Crystal	Symmetry	System	experimental value	Theory	Remark	Result
Pt2AuAg3	P-3m1	-	-	vdW-DF-cx	-	D(E) averaged from about 0.4 eV below to about 0.4 eV above EF 0.378 states/eV per atom
PuTe2	P4/nmm	(101) surface, 7.8 Å film	-	LDA	-	magnetic moment 1.67 μB per atom
Y5Pd4In	P4/mmm	(101) surface, 10.3 Å film	-	HSE06	-	D(E) averaged from about 0.2 eV below to about 0.2 eV above EF 0.467 states/eV per atom
Al₂InGa₃As₂Sb₄	C2	-	-	HSE12s	-	D(E) averaged from about 0.4 eV below to about 0.4 eV above EF 0.325 states/eV per atom
HfVGa	P4/nmm	-	-	HSE06	-	D(E) averaged from about 0.2 eV below to about 0.2 eV above EF 0.623 states/eV per atom
Hf₂NbMoC₄	R3m	-	-	AM05	-	D(E) averaged from about 0.2 eV below to about 0.2 eV above EF 0.325 states/eV per atom
Mg₃Ga₁₃	Amm2	zinc on the gallium site (ZnGa) (site 3 of 7), 1 out of 26	-	r²SCAN	-	lattice parameter a 8.260 Å; cell parameter along the b axis 8.240 Å; cell parameter along the c axis 8.390 Å; average nearest-neighbor distance at the 12-coordinate dopant site 2.906 Å; lattice volume change on a per-atom basis -0.691 %
BeZn₄Se₃Te₂	Imm2	gallium on the zinc site (GaZn) (site 2 of 4), 1 out of 12	-	HSE06	-	substitution energy E_sub 1.67 eV
InSn2Sb	I-42d	-	-	PBEsol	-	E_f 0.05 eV atom⁻¹
HgZn4S2Te3	R3m	(11-20) surface, 4.1 Å film	-	LDA	-	E_vac − E_CBM 3.17 eV
HfCrAs	P-62m	-	-	r2SCAN+rVV10	-	E_f -0.60 eV atom⁻¹
NbAgIn₂	P4/mmm	-	-	PBEsol	-	D(E) averaged from about 0.4 eV below to about 0.4 eV above EF 0.399 states/eV per atom
BaLa₅Sb₆	C2/m	potassium on the lanthanum site (KLa) (site 3 of 3), 1 out of 15	-	r²SCAN	-	lattice parameter a 8.180 Å; cell parameter along the b axis 14.12 Å; cell parameter along the c axis 8.124 Å; average nearest-neighbor distance at the 6-coordinate dopant site 3.460 Å; lattice volume change on a per-atom basis 0.826 %
Ag₄Cu₃	I4mm	(100)-oriented surface, 5.6 Å thick layer	-	HISS	-	calculated band gap Eg 0.00 eV
Mg₂Pd₃Sn	P-3m1	-	-	r2SCAN+D3(BJ)	-	E_f -0.73 eV atom⁻¹
Y4GaTeSe2	P2/m	neutral Y vacancy (next to 1 Ga, 3 Se and 2 Te), 32-atom cell	-	PBEsol	-	D(E) averaged from about 0.4 eV below to about 0.4 eV above EF 0.395 states/eV per atom
Mg₁₄AgIn	P4/mmm	neutral magnesium vacancy (VMg) (site 2 of 5), 32-atom supercell	-	r²SCAN	-	D(E) averaged from about 0.4 eV below to about 0.4 eV above EF 0.414 states/eV per atom
fluorite-type PtSn₂	-	(110)-oriented surface, 11.4 Å thick layer	-	PBEsol	-	D(E) averaged from about 0.2 eV below to about 0.2 eV above EF 0.443 states/eV per atom
In₂NAs	Pmc2₁	(110)-oriented surface, 13.5 Å thick layer	-	r²SCAN	-	mean nearest-neighbor separation 2.254 Å; slab thickness d between the centres of the outermost atoms 12.36 Å; shortest interatomic contact 2.034 Å
TiMo₈	C2/m	-	-	EAM (force field)	-	average volume per atom 15.8 Å3/atom
B-Nb₂O₅	-	-	Nb2O5 (phase not stated): band gap 3.4 eV (n-type)	HSE06	-	calculated largest energy gap near the Fermi level 4.112 eV; calculated energy gap between occupied and unoccupied states 4.112 eV
YScPd	Pnma	cobalt on the palladium site (CoPd), 1 out of 8	-	r2SCAN+rVV10	doubtful: it includes the strain energy of another functional's geometry	substitution energy E_sub 1.74 eV
NbVMo₃	Cmcm	-	-	r²SCAN	-	E_f -0.11 eV atom⁻¹
CdSnSeTe	R3m	two-dimensional crystal, 2 layers thick	-	rev-vdW-DF2	doubtful	work function 4.73 eV